compound; method; remark; migration barrier of the Nb interstitial or interstitialcy (along [3-50]) [eV]
Nb diffusion along the Σ17 (530)[001] symmetric tilt grain boundary in bcc Mo; DFT-PBEsol; "the same calculation in r2SCAN missed its lab check; may depend on the cell's width"; 2.01